Simulation summary

Formula & Space group & Theory & Volume per atom [Å³ per atom] \\
\hline
CaAg4 & I4/m, No. 87 & r²SCAN & 19.6 \\
Fr3Bi2Cl9 & P-3m1, No. 164 & r2SCAN+rVV10 & 33.8 \\
NiRhTe4 & C2/m & r2SCAN+rVV10 & 23.5 \\
TiFePd14 & P4/mmm, No. 123 & r²SCAN & 14.8 \\
Tl2BeSnTe4 & I-42m & r2SCAN+rVV10 & 30.7 \\
Li4Fe3Nb2V3O16 & P1, No. 1 & r2SCAN+U & 10.4 \\
TiRh2Pt & P4/mmm, No. 123 & r²SCAN & 14.2 \\
SrAu6InSb2 & Cmcm, No. 63 & r²SCAN & 23.6 \\